Calculated properties

compound  symmetry  system  theory  remark  result
bare Ti(0001)  -  C atom (in C2H5O; bonded to 2 H, O and C) of reacted EtOH (split into C2H5O (on Ti) and H (on Ti)), coverage 0.84 per nm²  PBEsol ΔSCF on r2SCAN+rVV10 geometries  not checked against measurements; other products may be lower  core-level C 1s binding-energy shift (relative to C bonded to 2 H, O and C in gaseous EtOH, after adding the adsorbate-free surface's work function) -1.29 eV
gaseous Sc(OAc)3  -  name: tris(acetato)scandium  ωB97M-V//ωB97X-D3(BJ)  the ion is at best metastable  root-mean-square radius of the extra electron's orbital in the relaxed anion 1.7 Å
initially bare monoclinic HfO2(-111), then modified (O replaced by 2 F: 3.1 per nm²)  -  recoil ejection of HfF from the surface, kick along the outward normal to the group HfF as a whole with ligands that it shared with its neighbours, which has 4 Hf-O, 2 Hf-F and 1 F-Hf bonds to the surface and whose Hf lies 1.78 Å below the highest atom, 1.31 nm² cell at 0 K, one trajectory after a recoil of 16.55 eV  r2SCAN molecular dynamics  may be off, as the trajectory didn't conserve energy well  gain in potential energy (at 150.43 fs) 10.97 eV; gain in potential energy (at 206.83 fs) 12.02 eV; gain in potential energy (at 281.67 fs) 11.70 eV
bare (0001)-oriented β-Si3N4 surface  -  band of the C-H stretch of CH3 bonded to N (the lower in wavenumber of 2 such; one mode per cell) at the reacting site after the step SiMe3(NMe2) → SiMe3* + NMe2*, 1.5 nm² surface cell  rev-vdW-DF2  not checked against measurements; the product may have lower forms  infrared intensity (per cell, field normal to the surface) 19 km/mol
Si(100)-2×1 fully terminated by H–Si–Si–H dimers  -  reaction Si-H* + Zr(NEtMe)4 → Si-Zr(NEtMe)3* + HNEtMe (ligand exchange on a hydrogen-ended surface), cell area 1.18 nm²  HSE06-D3(BJ)//r2SCAN+rVV10 with a ωB97M-V cluster correction  not checked against measurements; the saddle covers only part of the step  overall barrier (largest rise from any state to a later one, desorption included) 0.73 eV
C1 Zr1  #225  Sc_{Zr} defect, chemical-potential range limited by precipitation of the pure elements or by vacancies forming spontaneously, without other compounds as competing phases  PBEsol on r2SCAN geometries  not checked against measurements  solution energy (Zr-rich, Sc from bulk Sc) 0.11 eV; solution energy (C-rich, Sc from bulk Sc) -0.86 eV
the first transition state in the aqueous cleavage of the Ga-O bond of GaCl2(H2O)-OGa(OH)2(H2O) (a cluster model of Ga2O3) by H2O2 (keeping its O-O bond)  -  3 further explicit waters, etchant at 1 mol/L, a path on which the metal first binds the new group; at this point: Ga-O forms and H transfer  B3LYP-D4/C-PCM  -  Ga-O distance (bond to the leaving group) 1.919 Å; magnitude of the imaginary frequency 410 cm-1; Ga-O distance (forming bond) 2.195 Å; angle between the forming bond and the bond to the leaving group 84 degrees
Cu  #225  atomic P_ads on the (111) face, surface: vicinal (557) (no reconstruction), step: type A (close-packed, square microfacet), terrace width: 12.4 Å, coverage: 1 P per 7.6 Å of step, site: terrace-center hcp, coordination: 3 terrace Cu  GGA-PBEsol  not checked against measurements  energy relative to its best terrace site 0.08 eV